Calculations on the recoil ejection of O from the surface of O/W(110) at a coverage of 10.6 atoms/nm² (outermost O atom with 3 O-W bonds to the surface, 7.486 eV recoil along the outward surface normal, 0.85 nm² cell, 0 K, single trajectory) with r²SCAN molecular dynamics yield a local magnetic moment in the atomic spheres of the O at 5.9 fs of 0.00 Bohr magnetons, a local magnetic moment in the atomic spheres of the O at 13.4 fs of 0.00 Bohr magnetons, a local magnetic moment in the atomic spheres of the O at 24.58 fs of 1.16 Bohr magnetons, a local magnetic moment in the atomic spheres of the O at 37.37 fs of 1.34 Bohr magnetons and a local magnetic moment in the atomic spheres of the O at 58.37 fs of 1.45 Bohr magnetons.